formula & symmetry & method & remark & result \\
\hline
MgSiF6 & P312 & DD-r²SCANH & - & excess of the least direct gap over the band gap by DD-r2SCANH 0.02 eV \\
BaCdSb2 & I4/mmm, #139 & DFT-r2SCAN & - & calculated band gap 0.00 eV \\
Ta2CBr2 & R-3m, #166 & r²SCAN+rVV10 & - & magnetic moment 0.00 μB/atom \\
NaAuCl2 & I4/mcm, #140 & DFT-HSE06 & - & calculated band gap 2.91 eV \\
KKrTeF7 & Cmcm & DFT-r2SCAN & - & magnetic moment 0.00 μB/atom \\
Bi2Ge2TeSe2S2 & P-3m1, #164 & r²SCAN+D4 & - & formation energy -0.26 eV/atom \\
Y3RuAl5 & P-62m, #189 & DFT-r2SCAN & - & magnetic moment 0.00 μB/atom \\
Li3GdF6 & P21/m & r²SCAN+rVV10 & the magnetic order is undecided & largest atomic moment 6.83 μB; magnetisation 0.77 T; lead of parallel spins over the best other order 0.0 meV per magnetic atom \\